Computed values

HSE06 on r2SCAN geometries gives an additional silver atom in the amorphous SiO₂ matrix (mean of per-cell minimum-energy sites) (remark: not checked against measurements; a learned potential made the glass) a transition level above valence band (+1/0) of 4.88 eV and a transition level above valence band (0/-1) of 6.15 eV.
HSE06-D3(BJ)//r2SCAN+rVV10 gives the reaction O-[C3H9Si]* + Hf(MeCp)2Me(OMe) → O-Hf(MeCp)2(OMe)* + [C3H9Si]Me (Hf(MeCp)2Me(OMe) = methoxo(methyl)bis(methylcyclopentadienyl)hafnium) at a full inhibitor layer of (dimethylamino)trimethylsilane (bound by SiMe3(NMe2) + H* → SiC3H9* + C2H7N; 2.5 per nm²), less one molecule per cell, on amorphous HfO₂ with 6.7×10¹⁴ OH/cm² (surface cell area 1.19 nm²) (remark: not checked against measurements; an unconfirmed saddle; one patch of a glass that a learned potential made) a transition-state energy (relative to the separated reactants) of 1.81 eV and an activation barrier (from the adsorbed state) of 3.19 eV.
r²SCAN gives NaBa₂O in Cmme, orthorhombic (r²SCAN meta-GGA geometry, axes labelled b, c, a from longest to shortest) (remark: without dispersion, so weakly bound layers or chains may lie too far apart) a ballistic conductance per area (across the (001) plane) of 0.143 ×10¹⁵ S/m², a ballistic conductance per area (across the (100) plane) of 0.176 ×10¹⁵ S/m², a ballistic conductance per area (across the (010) plane) of 0.197 ×10¹⁵ S/m², a ballistic conductance per area (across the (110) plane) of 0.191 ×10¹⁵ S/m², a ballistic conductance per area (across the (101) plane) of 0.178 ×10¹⁵ S/m² and a ballistic conductance per area (across the (011) plane) of 0.177 ×10¹⁵ S/m².
HSE06-D3//r2SCAN+rVV10 predicts that tBuCOOH adsorbed on hydroxylated monoclinic ZrO2(-111), with 4.5 bridging OH per nm² (coverage 0.75 per nm², reacted: split into C5H9O2 (on Zr) and H (on O), 1 O-H bond opened) (remark: not checked against measurements; other products may be lower) has a reactive adsorption energy from the gas (negative if exothermic) of -1.95 eV.
r²SCAN gives an O atom (bonded to 3 In and 1 Zn; 2.96 Å from the defect) at interstitial H (charge -1; as H on metal; nearest metals Ga at 1.9 Å, In at 2.0 Å, Zn at 2.5 Å, In at 3.0 Å and In at 3.1 Å) in a-InGaZnO (In:Ga:Zn = 2:1:1) (remark: not checked against measurements; a learned potential made the glass; usually not the lowest form at this charge; without the cell's charged background, about 0.2 eV higher per unit of positive charge; with the core hole its sign may differ) an initial-state O 1s binding-energy shift (relative to its element's mean in the defect-free film) of -0.10 eV and an initial-state O 1s binding-energy shift (relative to the same atom without the defect) of -0.06 eV.
collision-limit rate theory on ωB97M-V//ωB97X-D3(BJ) gives the gas-phase ligand exchange RuCp2 + Al(CH3)3 → Ru(CH3)Cp + Al(CH3)2Cp (remark: not checked against measurements; no saddle was found, and the real rate may be far lower; one step's saddle wasn't found in DFT) a log10 of an upper bound on the rate constant in cm³ molecule⁻¹ s⁻¹ (100 °C, high-pressure limit) of -48.7, a log10 of an upper bound on the rate constant in cm³ molecule⁻¹ s⁻¹ (200 °C, high-pressure limit) of -39.8, a log10 of an upper bound on the rate constant in cm³ molecule⁻¹ s⁻¹ (300 °C, high-pressure limit) of -34.0 and a log10 of an upper bound on the rate constant in cm³ molecule⁻¹ s⁻¹ (400 °C, high-pressure limit) of -29.9.
DD-RSH-CAM gives W on B's site in h-BN in P63/mmc an emission width at 300 K (hole capture at charge 0) of 0.69 eV.
ωB97X-D3(BJ) predicts that gaseous AsH2Br (name: bromoarsine) has a As-H distance (center to ligand) of 1.518 Å, a As-Br distance of 2.333 Å, a Br-As-H angle of 95 degrees and a H-As-H angle of 92 degrees.
PBE0-D3(BJ)/SMD//B3LYP-D4 with no outer waters predicts that the aqueous conversion of [Cu(NO3)(OH)(H2O)3] (square pyramidal, doublet, ligand bound by 1 O) to [Cu(NO3)(OH)(H2O)4] (octahedral, doublet, ligand bound by 1 O) (balanced by liquid water; ligand, in any protonation state: nitrate) (remark: not checked against measurements) has a standard Gibbs energy change at 25 °C of 11.3 kJ/mol.
DFT-LDA gives Pca2₁ ZrO₂ with 3.12% Ba on cation sites, compensated by vacancies on 1.56% of O sites (biaxially strained (+3%) (001) film, one Zr₃₁BaO₆₃ special quasi-random supercell, monodomain state, direction 1 the long axis and direction 3 the polar axis, with P measured from fluorite) (remark: not checked against measurements) a piezoelectric constant d33,f of a clamped film (along its normal) of -8.35 pm/V.
PBE0-D3(BJ)/SMD//B3LYP-D4 predicts that the reaction H₂O₂ + Ge(OH)₃(OGeH₃) → Ge(OH)₃(OOH) + GeH₃(OH) in aqueous solution (non-ionized species at 1 mol·L⁻¹ in pure water, solvent not modeled explicitly) (remark: checked against only a few measurements) has a Gibbs energy of reaction at 25 °C of 20.2 kJ/mol.
PBEsol on r2SCAN geometries gives dissolved Au in dititanium nitride in P4₂/mnm, tetragonal (Δμi ≤ 0 and vacancy E_f ≥ 0 as the only bounds on the rich limits, no limits from other compounds) (remark: not checked against measurements) an equilibrium activation energy of diffusion as an interstitial, from its most stable site (Ti-rich) of 1.54 eV and an equilibrium activation energy of diffusion as an interstitial, from its most stable site (N-rich) of 3.54 eV.